DFT results

| Crystal | Method | Remark | Rate per path of hopping in the easiest direction (25 °C) [s⁻¹] | Rate per path of hopping in the easiest direction (100 °C) [s⁻¹] | Rate per path of hopping in the easiest direction (250 °C) [s⁻¹] | Rate per path of hopping in the easiest direction (400 °C) [s⁻¹] |
|---|---|---|---|---|---|---|
| single Co atom adsorbed on the Pt(111) surface at 1/4 ML C coverage | transition-state theory on r2SCAN+rVV10 | not checked against measurements; the added element's arrangement is assumed | 1200 | 99000 | 1.5e+07 | 2.3e+08 |
| one Ag adatom on a single-layer h-BN sheet | transition-state theory on rev-vdW-DF2 | the same calculation in r2SCAN+rVV10 missed its lab check on barriers; the search for paths was incomplete; the saddle is unconfirmed; the prefactor is assumed, and may be tenfold off; only a scale, as the barrier is under 3 kT | 5.5e+12 | 7.1e+12 | 1e+13 | 1.3e+13 |
| H adatom on single-layer 1T-ZrS2 | transition-state theory on r2SCAN+rVV10 | this method missed its lab check on barriers; may depend on the cell and k-mesh | 11000 | 650000 | 7.2e+07 | 1e+09 |
| a single Mo adatom on Al(111) with Ag in a quarter of its top layer | transition-state theory on r2SCAN+rVV10 | not checked against measurements; the adatom is metastable, as it's lower once it enters or rearranges the surface; functionals disagree on its spin; the added element's arrangement is assumed | 290000 | 7.9e+06 | 3.4e+08 | 2.7e+09 |
| single Cu adatom on one pseudomorphic layer of Ru grown on W(110) | transition-state theory on PBEsol | not checked against measurements; a lower route may have been missed; the clean slab's structure differs between functionals; the added element's arrangement is assumed | 76 | 11000 | 3.1e+06 | 7.2e+07 |
| Cu monomer on Ta(110) with a quarter of the first-layer atoms replaced by Pt | transition-state theory on RPBE with r2SCAN+rVV10's prefactor | not checked against measurements; the added element's arrangement is assumed | 1.7e+06 | 3e+07 | 7.6e+08 | 4.6e+09 |